First-principles data

crystal	symmetry	functional	spectral width of the indefinite-permittivity range [eV]	average interband ε₂ between 800 and 2500 nm
La2CCl	R-3m	r2SCAN	0.57	4.6
Sr2AgAu3Ga4	P-4m2	r2SCAN	0.00	39
YMgAu2Al2	P-3m1	r2SCAN	0.00	29
LiTi3N4	Cmmm	r2SCAN	0.15	0.95
Y5Ru2In2	Cmce	r2SCAN	0.00	48
SnBi3Sb4	Amm2	r2SCAN+rVV10	0.19	49
Ca2IrZn7	P-4m2	r2SCAN	0.00	50
La4Cu2O	I4/mmm	r2SCAN	0.00	28
IrCuZn3	C2/m	r2SCAN	0.00	39
Ir3Zn2	R-3m	r2SCAN	0.16	48
AgTa2O6	P4/mmm	r2SCAN	0.00	2.3
SrPtGa2	Cmcm	r2SCAN	0.00	31
Zr4PN3	P6_3/mmc	r2SCAN	0.00	59
LaCo3Ga2	P6/mmm	r2SCAN	0.00	40
Sc2Zn2In	Cmmm	r2SCAN	0.00	23
Ti5Sn3B	P6_3/mcm	r2SCAN	0.00	27
LuNi	Pnma	r2SCAN	0.00	41
Y4Rh3Ga16	P4/mmm	r2SCAN	0.00	33
PrNi2In	Pmma	r2SCAN	0.00	44
SrNi4Zn8	I4/mmm	r2SCAN	0.00	27
LaYRh6B4	Pmmm	r2SCAN	0.00	30
HfPt2Al3	Pmc21	r2SCAN	0.00	48
Ca4IrGa3	Pmm2	r2SCAN	0.00	27
SrCa2Mg2In2	R-3m	r2SCAN	0.00	23
LaFeB	P4/nmm	r2SCAN+rVV10	0.00	41
Ba2PtSn6	P-3m1	r2SCAN	0.00	37
V2Mo6Al	C2/m	r2SCAN	0.00	69
Rb3Ag2PdBr9	P-3m1	r2SCAN+rVV10	0.00	14
ZrTi3C2Sb2	P3m1	r2SCAN	0.00	33
Sr2Pd3CuGe4	P-4m2	r2SCAN	0.00	35
Sc2AgGa2	P4/mbm	r2SCAN	0.00	32
Ca2Cu4Al5	Fmmm	r2SCAN	0.00	38